Computed values

NbTa₂N₃ (P6̄2m, No. 189) was studied in PBEsol, where its heat of formation equals -1.37 eV per atom.